| Compound | Symmetry | Case | experiment | Theory | Remark | E_f [eV/atom] |
|---|---|---|---|---|---|---|
| LiF | No. 225 | - | formation enthalpy -613 kJ/mol (NaCl type, 298 K) | MS2 | doubtful: it includes the strain energy of another functional's geometry | -2.98 |
| TiGeSi2N4O2 | No. 1 | - | - | LDA | doubtful: it includes the strain energy of another functional's geometry | -1.62 |
| MnBi2Te4 | No. 166 | - | - | PBE+D3(BJ) | - | -0.21 |
| beta-Na3SbS4 | - | - | - | SevenNet-l3i5 (machine-learned potential) | - | -0.77 |
| Hg4Te3Se | P-43m | - | - | PET-MAD-S 1.6+D3(BJ) (machine-learned potential) | - | -0.20 |
| BiSb3S2Te4 | Cm | - | - | PBE+D3(BJ) | - | -0.24 |
| LuNi2B2C | No. 139 | - | - | PBEsol | - | -0.53 |
| HfSSe | P3m1 | sheet, 1 layer | - | LDA | doubtful: it includes the strain energy of another functional's geometry | -1.48 |
| LiOH | P4/nmm | - | formation enthalpy -1.678 eV/atom | r2SCAN+D4 | doubtful: it includes the strain energy of another functional's geometry | -1.70 |
| Sb2Ga2Se4TeS | Pm | - | - | LDA | doubtful: it includes the strain energy of another functional's geometry | -0.30 |
| Pt4SeS7 | P3m1 | - | - | PET-OMat-S+D3(BJ) (machine-learned potential) | - | -0.47 |
| ZnSiN2 | R-3m | - | - | PBE | doubtful: it includes the strain energy of another functional's geometry | -0.31 |
| ScGa3O6 | No. 146 | - | - | PBE | doubtful: it includes the strain energy of another functional's geometry | -2.17 |
| Sr3As4 | Fdd2 | - | - | SevenNet-l3i5 (machine-learned potential) | - | -0.96 |
| CsNiCl3 | No. 194 | - | - | PBE | - | -1.26 |
| HfZr3N4 | No. 47 | - | - | PET-OMat-S (machine-learned potential) | - | -1.82 |
| Ta2O5 | No. 55 | - | Ta2O5 (phase not stated): formation enthalpy -2050 kJ/mol (298 K) | WC | doubtful: it includes the strain energy of another functional's geometry | -2.77 |
| MgCdCl4 | No. 12 | two-dimensional crystal, 1L | - | MACE-MPA-0+D3(BJ) (machine-learned potential) | - | -1.64 |
| RhNiAl2 | P4/mmm | - | - | MACE-MPA-0 (machine-learned potential) | - | -0.87 |
| ilmenite-type ZnSnO3 | R-3 | - | - | PBE | doubtful: it includes the strain energy of another functional's geometry | -1.49 |
| Zr3TiS8 | - | two-dimensional crystal | - | SCAN | doubtful: it includes the strain energy of another functional's geometry | -1.70 |
| YZrB4 | No. 71 | - | - | r2SCAN | doubtful: it includes the strain energy of another functional's geometry | -0.83 |
| HfMoCo2Si2 | Pmn21 | - | - | LDA | - | -0.81 |
| TaNb2N3 | Amm2 | - | - | rev-vdW-DF2 | doubtful: it includes the strain energy of another functional's geometry | -1.44 |
| NbW2MoSe8 | Imm2 | - | - | optB88-vdW | - | -0.64 |
| Ti2Sn2S4Te3Se | - | sheet | - | r2SCAN+D3(BJ)-ATM | - | -0.70 |
| Al6P2NAs3 | No. 157 | - | - | r2SCAN | - | -0.71 |
| C2As2Te | P-3m1 | - | - | PBE+D3(BJ) | - | 0.81 |
| TiNbGe2 | No. 65 | - | - | PET-OMAD-S (machine-learned potential) | - | -0.42 |
| Pb3Sn2GeP6 | No. 157 | - | - | r2SCAN | doubtful: it includes the strain energy of another functional's geometry | 0.04 |
| HfTi2N3 | No. 164 | - | - | RPBE | - | -1.52 |
| InGaS3 | No. 155 | - | - | PBE+D2 | doubtful: it includes the strain energy of another functional's geometry | -0.50 |